Calculated properties

Ba4 Bi1 Se2 (I4_1/amd, #141), P_Se, 1 out of 8 by r2SCAN+SOC => density of states within about 0.4 eV of the Fermi level 0.608 states/eV per atom
Cu1 Ni1 Pd1 (I4mm, #107) by r²SCAN => density of states within about 0.4 eV of the Fermi level 0.975 states/eV per atom, spin polarisation near the Fermi level -62.96 %, largest spin moment on one atom 0.712 μB
Ag1 Ba1 In6 (P4/mmm, #123) by GGA-PBEsol => density of states within about 0.4 eV of the Fermi level 0.330 states/eV per atom
Cr8N (P42/mnm), neutral N vacancy, 36-atom cell by GGA-PBEsol (remark: doubtful: the cells may be in different spin or electronic states, so their differences needn't come from the stated change) => density of states within about 0.4 eV of the Fermi level 0.815 states/eV per atom